DFT results

Q: What does HSE06 on r2SCAN geometries give for an O atom (bonded to 2 In, 1 Ga and 1 Zn at 1.88 to 2.22 Å) in amorphous InGaZnO4 cooled from the melt at 270 K/ps (pristine, quenched model 8) (remark: such values missed their lab check; a learned potential made the glass)?
A: The C_Q(¹⁷O) is -3.83 MHz.

Task: estimate the r2SCAN (VASP) result for substitutional Tl on the Si site at the (4,1) stacking fault on the (0001) plane in SiC [P63mc] (polytype 4H, Zhdanov numbers along the outward normal of the Si face, net charge -1).
Answer: Bader charge on Tl at the site closest to the fault plane 0.8 e, minimum Tl–C separation for the site nearest the fault plane 2.160 Å, distance of the Tl atom from its nominal position when occupying the site nearest the fault plane 0.00 Å, thallium Bader net charge away from the fault (bulk-like site) 0.8 e, shortest Tl–C bond length far from the fault 2.163 Å and off-center displacement of Tl far from the fault 0.01 Å

Task: estimate the ωB97M-V/SMD//B3LYP-D4 result for hydrolytic silicon–silicon bond rupture facilitated by ethane-1,2-diamine in a Si(OH)3-SiH3 cluster representing silicon in aqueous medium (3 extra explicit H2O, [etchant] = 1 M, associative pathway) (remark: this method missed its lab check; the change with temperature is unreliable).
Answer: effective activation Gibbs energy at 80 °C (maximum rise above the lowest preceding minimum, reactants included) 60.6 kJ mol⁻¹ and log₁₀(k_TST/s⁻¹) per bond (80 °C, [etchant] = 1 M) 3.9

Task: estimate the transition-state theory on RPBE with rev-vdW-DF2's prefactor result for a single adsorbed magnesium atom on bare (0001)-oriented theta-TaN terminated by its tantalum plane (remark: the same calculation in r2SCAN+rVV10 missed its lab check on barriers; only a scale, as the barrier is under 3 kT).
Answer: single-path hopping rate in the most favorable direction at 250 °C 1.8e+11 s⁻¹ and single-path hopping rate in the most favorable direction at 400 °C 3.4e+11 s⁻¹

Task: estimate the PBEsol (partly with r2SCAN force constants) + T-matrix and Boltzmann transport result for an O substitutional on N in wurtzite GaN [P63mc] (defects of charge +1 at 1×10²⁰ cm⁻³, no scattering by free electrons or holes, mean over crystal directions) (remark: the same calculation in r2SCAN missed its lab check on dopants that give free carriers; the defect's scattering is probably a little low).
Answer: κ_L (300 K, boundary MFP 20 nm) 18.6 W/m-K, κ_L (300 K, boundary MFP 100 nm) 48.6 W/m-K and κ_L (300 K, boundary MFP 1000 nm) 108 W/m-K

Q: What does r2SCAN+rVV10 give for zinc blende GaN with Mg on 4.17% of the cation sites and Ti on 4.17% of the cation sites (stress-free, one quasi-random Ga44Mg2Ti2N48 cell)?
A: The average AIM (Bader) charge of Ga is 1.65 e, the average AIM (Bader) charge of Ti is 2.04 e, the average AIM (Bader) charge of Mg is 1.69 e and the average AIM (Bader) charge of N is -1.67 e.

Q: What does HSE06 on r2SCAN+rVV10 geometries give for a bilayer of H-WSTe (S-W-Te from the bottom) on WSe2 in AbA BcB stacking (sites lettered from the bottom, anions in capitals, strained to a common lattice) (remark: not checked against measurements)?
A: The computed energy gap is 1.08 eV.

Task: estimate the r2SCAN+rVV10 result for Si2H6 adsorbed on amorphous Si3N4 with 4.3 NH2 and 4.3 NH per nm² (coverage 0.86 per nm², intact) (remark: one small patch, and a learned potential made the glass; the surface is metastable, as it has a lower form).
Answer: adsorption-induced vacuum level shift 0.22 eV